According to r2SCAN+SOC, RuPdGa2 (space group Fm-3m) (remark: doubtful: it includes the strain energy of another functional's geometry) has a formation energy per atom of -0.45 eV atom⁻¹.